Crystal, Case, Theory, Remark, Result
bare W(110) surface, "reaction Hf(MeCp)2Me2 → C14H19Hf* + H* (by C-H scission; Hf(MeCp)2Me2 = dimethylbis(methylcyclopentadienyl)hafnium) at a full inhibitor layer of aniline (bound by aniline → C6H6N* + ½ H2; 2.7 per nm²), less one molecule per cell,, supercell area 1.48 nm², p_gas = 10 Pa", transition-state theory on r2SCAN+rVV10, not checked against measurements; assumes that the H is carried off; with estimated vibrations, "log10 of the site-normalised net rate (s⁻¹) at 150 °C, parallel reactions not considered 4.1; log10 of the site-normalised net rate (s⁻¹) at 250 °C, parallel reactions not considered 4.1; log10 of the site-normalised net rate (s⁻¹) at 350 °C, parallel reactions not considered 3.9"
"amorphous Ta2O5 with 4.7 OH per nm², carrying the product of O-H* + MoCp2H2 → O-MoH(C5H5)2* + H2", "H2 adsorbed, 1.27 nm² cell", optB88-vdW//r2SCAN+rVV10, not checked against measurements; one patch of a glass that a learned potential made; the precursor's own reaction is doubtful; the slab has a lower form, molecular adsorption energy (negative if bound) -0.09 eV
amorphous HfO2 film surface with an areal OH density of 6.7/nm², "reaction MoCl5 → MoCl4* + Cl* at a full inhibitor layer of acetylacetone (enol) (bound by Hacac + OH* → C5H7O2* + H2O; 3.3 per nm²), less one molecule per cell,, A = 1.19 nm² per cell", HSE06-D3(BJ)//r2SCAN+rVV10, "not checked against measurements; one patch of a glass that a learned potential made; the inhibitors move aside, over an unknown barrier; the top may be a constrained point on the way into the layer", "transition-state level, with the zero of energy at the separated reactants -0.59 eV; ETS(inhibited) − ETS(uninhibited), each at its best site 2.30 eV"
amorphous RuO2 film on Ru(0001) bearing 3.8 OH/nm² (model of the native oxide on Ru), "reaction Ru(EtCp)2 → C14H17Ru* + H* (by C-H scission, on the surface's metal atoms; Ru(EtCp)2 = bis(ethylcyclopentadienyl)ruthenium) at a full inhibitor layer of (dimethylamino)trimethylsilane (bound by SiMe3(NMe2) + H* → SiC3H9* + C2H7N; 2.5 per nm²), less one molecule per cell,, supercell area 1.57 nm², p_gas = 10 Pa", transition-state theory on optB88-vdW//r2SCAN+rVV10, "not checked against measurements; from a constrained structure, not a true saddle; its electronic state is in doubt; one patch of a glass that a learned potential made; with estimated vibrations", "log10 of the surface reaction rate constant relative to the adsorbed state, k in s⁻¹, T = 250 °C 5.9; log10 of the site-normalised forward rate (s⁻¹) at 250 °C, reverse step neglected 1.2"
bare C54-phase TiSi2(001), "reaction Hf(MeCp)2Me2 → C14H19Hf* + H* (by C-H scission; Hf(MeCp)2Me2 = dimethylbis(methylcyclopentadienyl)hafnium), supercell area 1.57 nm², p_gas = 10 Pa", transition-state theory on rev-vdW-DF2//r2SCAN+rVV10, this method missed its lab check on sticking probabilities; assumes that the H is carried off; includes a rearrangement of the surface; other bonds change too; the slab has a lower form, "log10 of the site-normalised net rate (s⁻¹) at 150 °C, parallel reactions not considered 3.9; log10 of the site-normalised net rate (s⁻¹) at 250 °C, parallel reactions not considered 4.0; log10 of the site-normalised net rate (s⁻¹) at 350 °C, parallel reactions not considered 3.7; log10 of the site-normalised net rate (s⁻¹) at 450 °C, parallel reactions not considered 3.1"
amorphous Al2O3 film surface with an areal OH density of 7.2/nm², "bis(acetylacetonato)dioxomolybdenum adsorbed on a full inhibitor layer of acetic acid (bound by AcOH + OH* → C2H3O2* + H2O; 5.4 per nm²), less one molecule per cell,, A = 1.11 nm² per cell", transition-state theory on ωB97M-V//r2SCAN+rVV10, not checked against measurements; one patch of a glass that a learned potential made; the reference layer relaxed to a lower form; the slab has a lower form; with estimated vibrations, Arrhenius activation energy of molecular desorption at 250 °C 1.25 eV; log10 of the molecular desorption rate constant in s⁻¹ at 150 °C 3.6; log10 of the molecular desorption rate constant in s⁻¹ at 250 °C 6.5; log10 of the molecular desorption rate constant in s⁻¹ at 350 °C 8.4
"dehydrated amorphous SiO2 with 1.4 free OH groups per nm² and strained, exposed Si atoms", "reaction O-H* + Hf(NEtMe)4 → O-Hf(NEtMe)3* + HNEtMe (Hf(NEtMe)4 = tetrakis(ethylmethylamido)hafnium), supercell area 1.45 nm², p_gas = 10 Pa", transition-state theory on ωB97M-V//r2SCAN+rVV10, r2SCAN+rVV10 missed its lab check on sticking probabilities; no saddle was found; one patch of a glass that a learned potential made; the path is probably at a poor site; the slab has a lower form, "log10 of the site-normalised net rate (s⁻¹) at 150 °C, parallel reactions not considered -1.4; log10 of the site-normalised net rate (s⁻¹) at 250 °C, parallel reactions not considered 2.3; log10 of the site-normalised net rate (s⁻¹) at 350 °C, parallel reactions not considered 3.9; log10 of the site-normalised net rate (s⁻¹) at 450 °C, parallel reactions not considered 4.0"
pristine TiN(100), "reaction Ru(EtCp)2 → C14H17Ru* + H* (by C-H scission, on the surface's metal atoms; Ru(EtCp)2 = bis(ethylcyclopentadienyl)ruthenium) at a full inhibitor layer of octylphosphonic acid (bound by OctPO3H2 → PC8H18O3* + ½ H2; 5.0 per nm²), A = 1.78 nm² per cell", optB88-vdW//r2SCAN+rVV10, "not checked against measurements; from a constrained structure, not a true saddle; its electronic state is in doubt", surface reaction barrier starting from the adsorbed state 3.46 eV
bare Cu(111), "reaction [C7H8N]* + Ru(EtCp)2 → EtCp* + [C7H8N]Ru(EtCp) (Ru(EtCp)2 = bis(ethylcyclopentadienyl)ruthenium) at a full inhibitor layer of p-toluidine (bound by toluidine → C7H8N* + ½ H2; 4.0 per nm²), 1.48 nm² cell, gas at 10 Pa", transition-state theory on optB88-vdW//r2SCAN+rVV10, "not checked against measurements; a higher saddle may lie on the way; a surface atom is drawn up, over an unknown barrier; an inhibitor lifts off the surface, over an unknown barrier; from a constrained structure, not a true saddle; the products lie above the transition state; with estimated vibrations", "log10 of the surface reaction rate constant relative to the adsorbed state, k in s⁻¹, T = 250 °C -22.0"
Si0.5Ge0.5(100)-2×1 surface with one chlorine atom bonded to each end of every dimer, "SiH3Cl adsorbed, A = 1.22 nm² per cell", optB88-vdW//r2SCAN+rVV10, not checked against measurements; one random arrangement of the alloy, molecular adsorption energy (negative if bound) -0.27 eV
(0001) face of ruthenium with atomic oxygen adsorbed in one of every four hcp hollows (2×2 periodicity), "tetrakis(dimethylamido)hafnium adsorbed on a full inhibitor layer of aniline (bound by aniline → C6H6N* + ½ H2; 4.0 per nm²), supercell area 1.76 nm², p_gas = 10 Pa", transition-state theory on rev-vdW-DF2//r2SCAN+rVV10, not checked against measurements; with estimated vibrations, "log10(equilibrium coverage) of the molecularly adsorbed species at 250 °C, as a fraction of sites and with reactions neglected -10.2"
w-CoO(0001) with a bridging OH density of 5.7 × 10¹⁴ cm⁻² (Co native oxide model), "reaction [C4H9O3P]H* + HfCl4 → [C4H9O3P]HfCl3* + HCl at a full inhibitor layer of butylphosphonic acid (bound by BuPO3H2 → PC4H10O3* + H*; 2.8 per nm²), supercell area 1.40 nm², p_gas = 10 Pa", transition-state theory on optB88-vdW//r2SCAN+rVV10, "not checked against measurements; a chelated product may be lower; the rate leaves out the wait in a deeper state, so may be far too fast; this method nearly closes the oxide's gap; with estimated vibrations", "Arrhenius desorption energy E_des of the gaseous product, T = 250 °C 0.46 eV; log10 of the desorption rate constant of the gaseous product in s⁻¹ at 250 °C 11.5"
"amorphous MoO3, OH coverage 4.1 nm⁻² (native MoOx model)", "reaction MoCl5 → MoCl4* + Cl* at a full inhibitor layer of butylphosphonic acid (bound by BuPO3H2 + OH* → PC4H10O3* + H2O; 3.4 per nm²), supercell area 1.46 nm², p_gas = 10 Pa", transition-state theory on rev-vdW-DF2//r2SCAN+rVV10, "not checked against measurements; a lower path may exist; a structure isn't fully relaxed; from a constrained structure, not a true saddle; may be too low, as electrons probably enter the slab's coarsely sampled conduction band; one patch of a glass that a learned potential made; with estimated vibrations", "log10 of the surface reaction rate constant relative to the adsorbed state, k in s⁻¹, T = 400 °C 7.1"
bare Mo(110) surface, "reaction MoO2Br2 → MoOBr2* + O* at a full inhibitor layer of acetylacetone (enol) (bound by Hacac → C5H7O2* + ½ H2; 3.3 per nm²), A = 1.54 nm² per cell", optB88-vdW//r2SCAN+rVV10, not checked against measurements; the top may be a constrained point on the way into the layer, "transition-state level, with the zero of energy at the separated reactants -0.15 eV; ETS(inhibited) − ETS(uninhibited), each at its best site 4.80 eV"
"hydroxylated monoclinic ZrO2(-111), with 4.5 bridging OH per nm², carrying the product of O-H* + MoO2Br2 → O-MoO2Br* + HBr", "reaction MoO2Br* + H2 → (MoO2Br·H2)* (with its H-H bond parted), 1.33 nm² cell", optB88-vdW//r2SCAN+rVV10, not checked against measurements; a structure isn't fully relaxed, "reaction energy with the products still adsorbed, referenced to the separated reactants 0.40 eV"
amorphous WO3 with 4.1 OH per nm² (a model of tungsten's native oxide), "reaction Mo(NMe2)4 → Mo(NMe2)3* + NMe2* (Mo(NMe2)4 = tetrakis(dimethylamido)molybdenum), 1.46 nm² cell, gas at 10 Pa", transition-state theory on optB88-vdW//r2SCAN+rVV10, "r2SCAN+rVV10 missed its lab check on sticking probabilities; from a constrained structure, not a true saddle; its electronic state is in doubt; one patch of a glass that a learned potential made; the product can fall back, so it assumes a further step that takes 1 s; with estimated vibrations", "log10 of the site-normalised net rate (s⁻¹) at 150 °C, parallel reactions not considered 2.9; log10 of the site-normalised net rate (s⁻¹) at 250 °C, parallel reactions not considered 2.6; log10 of the site-normalised net rate (s⁻¹) at 350 °C, parallel reactions not considered 1.6; log10 of the site-normalised net rate (s⁻¹) at 450 °C, parallel reactions not considered -0.8"
pristine NiAl(110), "reaction MoO2Cl2 → MoOCl2* + O* at a full inhibitor layer of butanethiol (bound by BuSH → C4H9S* + ½ H2; 6.5 per nm²), A = 0.92 nm² per cell", optB88-vdW//r2SCAN+rVV10, "not checked against measurements; includes a rearrangement of the surface; the inhibitors move aside, over an unknown barrier", "reaction energy with the products still adsorbed, referenced to the separated reactants -0.35 eV"
"4H-SiC(0001), with one H on each top Si atom", "reaction Si-H* + Hf(MeCp)2Me(OMe) → Si-Hf(MeCp)2(OMe)* + CH4 (Hf(MeCp)2Me(OMe) = methoxo(methyl)bis(methylcyclopentadienyl)hafnium), 0.98 nm² cell, gas at 10 Pa", transition-state theory on HSE06-D3(BJ)//r2SCAN+rVV10, not checked against measurements; on the hexagonally stacked one of this polytype's two terraces, "Arrhenius desorption energy E_des of the gaseous product, T = 250 °C 0.09 eV; log10 of the desorption rate constant of the gaseous product in s⁻¹ at 250 °C 12.8"
clean (111) face of CoSi2 exposing a Si-Co-Si triple layer, "reaction MoCl5 → MoCl4* + Cl* at a full inhibitor layer of aniline (bound by aniline → C6H6N* + H*; 3.6 per nm²), less one molecule per cell,, A = 1.10 nm² per cell", rev-vdW-DF2//r2SCAN+rVV10, "not checked against measurements; from a constrained structure, not a true saddle", "transition-state level, with the zero of energy at the separated reactants -1.28 eV; surface reaction barrier starting from the adsorbed state 0.51 eV; ETS(inhibited) − ETS(uninhibited), each at its best site 1.08 eV"
"amorphous Si3N4, surface groups: 4.3 NH2/nm² + 4.3 NH/nm²", "reaction N-H* + Ir(acac)3 → N-Ir(acac)2* + Hacac (Ir(acac)3 = tris(acetylacetonato)iridium), supercell area 2.33 nm², p_gas = 10 Pa", transition-state theory on optB88-vdW//r2SCAN+rVV10, not checked against measurements; its edge-sharing tetrahedra may be unusually reactive; one patch of a glass that a learned potential made; the slab has a lower form, "Arrhenius desorption energy E_des of the gaseous product, T = 250 °C 1.22 eV; log10 of the desorption rate constant of the gaseous product in s⁻¹ at 250 °C 8.2"